DFT results

* wurtzite GaN (P63mc), Pb on Ga's site, charge 0, spin 1/2, about C3v symmetry, nucleus: Ga with 4 N at 1.93 to 1.96 Å, 5.26 Å from the atom with the most spin, mean of 3 alike: r2SCAN on HSE06 geometries e²qQ/h for ⁶⁹Ga 5.66 MHz, net spin within the atom's Voronoi cell 0.002 electrons